compound & system & method & remark & result \\
\hline
amorphous In2O3 & O atom (bonded to 3 In at 2.03 to 2.15 Å) (the higher in coupling of 2 such), defect-free, quenched sample 7 & HSE06 on r²SCAN geometries & such values missed their lab check; a learned potential made the glass & ¹⁷O C_Q 4.64 MHz \\
non-crystalline In-Ga oxide of metal composition In:Ga = 1:5 & O atom (bonded to 3 Ga at 1.85 to 1.92 Å), undefected host, quenched structure no. 7 & DFT-r2SCAN & such values missed their lab check; a learned potential made the glass & ¹⁷O C_Q 6.76 MHz; asymmetry ηQ of the quadrupole coupling tensor 0.17 \\
amorphous Ga-Zn oxide (Ga:Zn = 2:1) & O atom (bonded to 3 Ga; 3.87 Å from the defect) at interstitial H (charge +1; as a hydroxyl; nearest metals Ga at 2.2 Å, Ga at 2.4 Å, Ga at 2.6 Å, Ga at 3.1 Å and Zn at 3.3 Å) & LAK on r²SCAN geometries & such values missed their lab check; a learned potential made the glass & ¹⁷O C_Q 4.77 MHz \\
a-InGaZnO (In:Ga:Zn = 2:3:1) & O atom (bonded to 1 In and 2 Ga at 1.85 to 2.22 Å), undefected host, quenched structure no. 6 & HSE06 on r²SCAN geometries & such values missed their lab check; a learned potential made the glass & ¹⁷O C_Q -5.02 MHz \\
non-crystalline In-Ga oxide of metal composition In:Ga = 2:1 & O atom (bonded to 3 In; 2.82 Å from the defect) at an O vacancy (charge 0; the missing O was bonded to 2 In and 1 Ga; nearest metals In at 1.7 Å, Ga at 1.9 Å, In at 2.4 Å, In at 3.4 Å and In at 3.4 Å) & DFT-r2SCAN & such values missed their lab check; a learned potential made the glass; it may ionize in a larger cell & ¹⁷O C_Q 4.99 MHz; asymmetry ηQ of the quadrupole coupling tensor 0.46 \\
a-InGaZnO (In:Ga:Zn = 3:2:1) & O atom (bonded to 3 In at 2.06 to 2.13 Å), undefected host, quenched structure no. 6 & DFT-r2SCAN & such values missed their lab check; a learned potential made the glass & ¹⁷O C_Q 5.51 MHz; asymmetry ηQ of the quadrupole coupling tensor 0.20 \\
a-InGaZnO (In:Ga:Zn = 5:1:3) & O atom (bonded to 2 In and 2 Zn; 3.20 Å from the defect) at interstitial H (charge -1; as a hydroxyl; nearest metals Zn at 2.6 Å, Zn at 2.6 Å, In at 2.6 Å, In at 2.6 Å and Ga at 2.7 Å) & LAK on r²SCAN geometries & such values missed their lab check; a learned potential made the glass; metals trap two of the electrons, and in HSE06 such forms are almost never as stable as charge +1; includes a lasting rearrangement of the glass & ¹⁷O C_Q -0.42 MHz \\
amorphous Ga-Zn oxide (Ga:Zn = 5:1) & O atom (bonded to 2 Ga and 1 Zn; 2.89 Å from the defect) at an O vacancy (charge +2; the missing O was bonded to 3 Ga; nearest metals Ga at 2.0 Å, Ga at 2.1 Å, Ga at 2.7 Å, Ga at 2.9 Å and Ga at 3.3 Å) & HSE06 on r²SCAN geometries & such values missed their lab check; a learned potential made the glass; includes a lasting rearrangement of the glass & ¹⁷O C_Q 6.25 MHz \\
non-crystalline In-Ga oxide of metal composition In:Ga = 1:1 & O atom (bonded to 1 In and 2 Ga; 3.27 Å from the defect) at an O vacancy (charge +2; the missing O was bonded to 2 In and 1 Ga; nearest metals In at 2.1 Å, In at 2.7 Å, Ga at 3.0 Å, Ga at 3.0 Å and Ga at 3.2 Å) & LAK on r²SCAN geometries & such values missed their lab check; a learned potential made the glass; includes a lasting rearrangement of the glass & ¹⁷O C_Q 5.86 MHz \\
amorphous Ga2O3 (a-Ga2O3) & O atom (bonded to 3 Ga; 2.50 Å from the defect) at interstitial H (charge -1; as H on metal; nearest metals Ga at 1.7 Å, Ga at 1.8 Å, Ga at 2.6 Å, Ga at 2.9 Å and Ga at 3.2 Å) & DFT-r2SCAN & such values missed their lab check; a learned potential made the glass; usually not the lowest form at this charge & ¹⁷O C_Q 5.83 MHz; asymmetry ηQ of the quadrupole coupling tensor 0.74 \\
non-crystalline In-Zn oxide of metal composition In:Zn = 2:1 & O atom (bonded to 3 In and 1 Zn; 2.81 Å from the defect) at interstitial H (charge -1; as a hydroxyl; nearest metals Zn at 2.4 Å, In at 2.5 Å, Zn at 2.8 Å, Zn at 2.8 Å and Zn at 2.9 Å) & LAK on r²SCAN geometries & such values missed their lab check; a learned potential made the glass; it may ionize in a larger cell; metals trap two of the electrons, and in HSE06 such forms are almost never as stable as charge +1; includes a lasting rearrangement of the glass; the sign means little, as η is near 1 & ¹⁷O C_Q -1.68 MHz \\
non-crystalline Ga-Zn oxide of metal composition Ga:Zn = 1:1 & O atom (bonded to 2 Ga and 1 Zn at 1.85 to 1.94 Å), undefected host, quenched structure no. 4 & HSE06 on r²SCAN geometries & such values missed their lab check; a learned potential made the glass & ¹⁷O C_Q 5.72 MHz \\
amorphous InGaZnO4 (a-InGaZnO4) & O atom (bonded to 2 In and 2 Zn; 2.29 Å from the defect) at an O vacancy (charge +2; the missing O was bonded to 4 Zn; nearest metals Zn at 2.3 Å, Zn at 2.4 Å, Zn at 2.4 Å, Zn at 3.3 Å and Zn at 3.4 Å) & HSE06 on r²SCAN geometries & such values missed their lab check; a learned potential made the glass & ¹⁷O C_Q -3.40 MHz \\
non-crystalline Ga-Zn oxide of metal composition Ga:Zn = 1:5 & O atom (bonded to 1 Ga and 3 Zn; 2.83 Å from the defect) at an O vacancy holding two H (charge 0; as two H on metals; the missing O was bonded to 1 Ga and 3 Zn; nearest metals Ga at 1.6 Å, Zn at 2.1 Å, Zn at 2.2 Å, Zn at 3.0 Å and Zn at 3.5 Å) & HSE06 on r²SCAN geometries & such values missed their lab check; a learned potential made the glass; includes a lasting rearrangement of the glass & ¹⁷O C_Q 3.39 MHz \\
a-InGaZnO (In:Ga:Zn = 1:4:1) & O atom (neighbours Ga at 1.90 Å (which has 4 O), Ga at 1.92 Å (4 O), In at 2.08 Å (4 O); 2.44 Å from the defect) at an O vacancy (charge 0; the missing O was bonded to 3 Ga; nearest metals Ga at 1.4 Å, Ga at 1.7 Å, Ga at 2.0 Å, Ga at 3.3 Å and Ga at 3.7 Å) & HSE06 on r²SCAN geometries & such values missed their lab check; a learned potential made the glass; includes a lasting rearrangement of the glass & ¹⁷O C_Q 6.63 MHz; asymmetry ηQ of the quadrupole coupling tensor 0.35 \\
a-InGaZnO (In:Ga:Zn = 2:1:3) & O atom (bonded to 1 In and 3 Zn; to 4 Zn without the defect; 2.79 Å from the defect) at interstitial H (charge -1; as H on metal; nearest metals Zn at 1.7 Å, Zn at 1.7 Å, Zn at 2.5 Å, Zn at 2.7 Å and In at 3.0 Å) & LAK on r²SCAN geometries & such values missed their lab check; a learned potential made the glass; usually not the lowest form at this charge; includes a lasting rearrangement of the glass & ¹⁷O C_Q 2.52 MHz \\
non-crystalline Ga-Zn oxide of metal composition Ga:Zn = 1:2 & O atom (bonded to 1 Ga and 2 Zn; 2.47 Å from the defect) at interstitial H (charge -1; as H on metal; nearest metals Zn at 1.6 Å, Zn at 1.7 Å, Zn at 2.0 Å, Zn at 2.7 Å and Zn at 3.4 Å) & DFT-r2SCAN & such values missed their lab check; a learned potential made the glass; usually not the lowest form at this charge & ¹⁷O C_Q 4.79 MHz; asymmetry ηQ of the quadrupole coupling tensor 0.38 \\
amorphous In-Ga-Zn oxide (In:Ga:Zn = 1:2:1) & O atom (bonded to 1 In, 1 Ga and 1 Zn; 2.82 Å from the defect) at interstitial H (charge +1; as a hydroxyl; nearest metals In at 2.6 Å, Zn at 2.7 Å, In at 2.8 Å, Zn at 2.9 Å and In at 3.0 Å) & DFT-r2SCAN & such values missed their lab check; a learned potential made the glass & ¹⁷O C_Q 4.60 MHz; asymmetry ηQ of the quadrupole coupling tensor 0.66 \\
amorphous In-Zn oxide (In:Zn = 5:1) & O atom (bonded to 4 In; 3.13 Å from the defect) at interstitial H (charge -1; as H on metal; nearest metals In at 1.8 Å, In at 1.9 Å, In at 2.1 Å, Zn at 3.1 Å and In at 3.4 Å) & LAK on r²SCAN geometries & such values missed their lab check; a learned potential made the glass; the structure isn't a minimum in HSE06; usually not the lowest form at this charge & ¹⁷O C_Q 2.29 MHz \\
amorphous In-Ga oxide (In:Ga = 1:2) & O atom (bonded to 1 In and 2 Ga; to 1 In and 3 Ga without the defect; 3.22 Å from the defect) at an O vacancy (charge 0; the missing O was bonded to 2 In and 1 Ga; nearest metals In at 1.6 Å, Ga at 1.8 Å, In at 2.7 Å, Ga at 3.0 Å and Ga at 3.3 Å) & LAK on r²SCAN geometries & such values missed their lab check; a learned potential made the glass & ¹⁷O C_Q -2.48 MHz \\
a-InGaZnO (In:Ga:Zn = 2:1:1) & O atom (bonded to 4 In; 3.34 Å from the defect) at an O vacancy holding one H (charge -1; as H on metal; the missing O was bonded to 1 In, 2 Ga and 1 Zn; nearest metals Ga at 1.6 Å, Ga at 1.6 Å, Zn at 2.1 Å, In at 2.1 Å and In at 3.7 Å) & DFT-r2SCAN & such values missed their lab check; a learned potential made the glass; it may ionize in a larger cell; metals trap two of the electrons, and in HSE06 such forms are almost never as stable as charge +1 & ¹⁷O C_Q -2.51 MHz; asymmetry ηQ of the quadrupole coupling tensor 0.14 \\
a-InGaZnO (In:Ga:Zn = 3:1:2) & O atom (bonded to 1 Ga and 2 Zn; 2.80 Å from the defect) at interstitial H (charge -1; as a hydroxyl; nearest metals Zn at 2.6 Å, In at 2.8 Å, Ga at 2.8 Å, In at 2.8 Å and Zn at 2.9 Å) & HSE06 on r²SCAN geometries & such values missed their lab check; a learned potential made the glass; it may ionize in a larger cell; metals trap two of the electrons, and in HSE06 such forms are almost never as stable as charge +1 & ¹⁷O C_Q 4.79 MHz \\
non-crystalline In-Zn oxide of metal composition In:Zn = 1:2 & O atom (bonded to 1 In and 2 Zn; to 2 In and 2 Zn without the defect; 2.53 Å from the defect) at an O vacancy with two H 4.3 Å away (charge 0; as two H on metals; the missing O was bonded to 4 In; the metals nearest to the vacant site are In at 2.2 Å, In at 2.7 Å, In at 2.7 Å, In at 2.9 Å and Zn at 3.0 Å) & LAK on r²SCAN geometries & such values missed their lab check; a learned potential made the glass; includes a lasting rearrangement of the glass; the sign means little, as η is near 1 & ¹⁷O C_Q 4.09 MHz \\